We ran rev-vdW-DF2 on Zn(acac) adsorbed on Pt(111) (acac: acetylacetonate) and found that its d_min(Zn–Pt), adsorbate Zn to surface Pt is 2.58 Å, its d_min(C–Pt), adsorbate C to surface Pt is 2.19 Å, its length of the longest C-C bond within the adsorbed species is 1.50 Å, its intra-adsorbate Zn–O bond length is 2.06 Å and its intra-adsorbate C–O bond length is 1.26 Å.